Computed values

Q: What does r2SCAN with spin–orbit coupling give for holes in KTl [P63/mmc] (remark: The undoped crystal's own electrons and holes change the coefficient by 10 μV/K or more up to 10²⁰ per cm³ at 300 K, up to 10²⁰ at 600 K and up to 10²⁰ at 900 K, and the second set's often at heavier doping and lower temperature too. Those values, of which some even have their sign reversed, hang on the overlap, and on giving electrons and holes the same relaxation time. r2SCAN can close a real gap. HSE06 gives these bands no gap)?
A: The peak thermoelectric power factor per relaxation time at room temperature is 12 ×10¹⁰ W/(m K² s), the peak thermoelectric power factor per relaxation time at 600 K is 27 ×10¹⁰ W/(m K² s) and the peak thermoelectric power factor per relaxation time at 900 K is 48 ×10¹⁰ W/(m K² s).

Task: estimate the r2SCAN result for GeSi7 [P-43m].
Answer: binding energy E_b of the Frohlich hole polaron 0.0 meV and large-polaron binding energy for electrons 0.0 meV

Task: estimate the r2SCAN result for Ca4Al6CrO16 [I-4].
Answer: strongest IR peak position 850 1/cm, I_IR of the strongest band 3273 km/mol, total IR intensity 16385 km/mol and highest longitudinal-optic (LO) polar mode frequency 986 1/cm

Q: What does r2SCAN give for Cu2Ge(PO4)2(OH)2·4H2O [P21/c]?
A: The root mean square displacement (RMSD) of H along the crystallographic a axis at 298 K is 0.176 Å, the H rms displacement from equilibrium along b, ⟨u_b²⟩^(1/2), at 298 K is 0.215 Å, the rms displacement of H along c at 298 K is 0.194 Å, the root mean square displacement (RMSD) of P along the crystallographic a axis at 298 K is 0.069 Å, the P rms displacement from equilibrium along b, ⟨u_b²⟩^(1/2), at 298 K is 0.095 Å and the rms displacement of P along c at 298 K is 0.080 Å.

Task: estimate the r2SCAN+rVV10 result for ZnSnSbP [Cc].
Answer: largest phonon frequency in the Brillouin zone 343 1/cm, highest long-wavelength LO phonon frequency ω_LO 343 1/cm, mean vibrational frequency 172 1/cm, Debye temperature θ_D from the average phonon frequency 331 K, widest phononic band gap 99 1/cm and zero-point energy 32.1 meV atom⁻¹

Q: What does r2SCAN with spin–orbit coupling give for electrons in Sb2AsS2 [C2/m] (remark: The undoped crystal's own electrons and holes change the coefficient by 10 μV/K or more up to 10¹⁸ per cm³ at 600 K and up to 10¹⁹ at 900 K, and the second set's often at heavier doping and lower temperature too. Those values hang on the gap, and on giving electrons and holes the same relaxation time. r2SCAN usually makes a gap too narrow. HSE06 gives these bands a gap of 0.59 eV)?
A: The thermoelectric power (TEP) at 900 K with doping of 1e+18 per cubic centimetre is -132 μV K⁻¹, the thermoelectric power (TEP) at 900 K with doping of 1e+19 per cubic centimetre is -269 μV K⁻¹, the thermoelectric power (TEP) at 900 K with doping of 1e+20 per cubic centimetre is -186 μV K⁻¹ and the thermoelectric power (TEP) at 900 K with doping of 1e+21 per cubic centimetre is -93 μV K⁻¹.

Q: What does r2SCAN give for Hf2GaN [P63/mmc]?
A: The phonon energy at which the cumulative resistivity at 77 K reaches 50% of its total is 12 meV.

Task: estimate the r2SCAN result for BaSi7P10 [P1].
Answer: maximum longitudinal piezoelectric coefficient e_33* 0.32 C/m2, largest longitudinal piezoelectric charge coefficient 3.4 pC/N, highest piezoelectric d constant for shear deformation 6.1 pC/N, absolute value of the hydrostatic piezoelectric charge coefficient 0.9 pC/N, longitudinal g_max 28.3 mV m/N and (k_t²)_max 0.7 %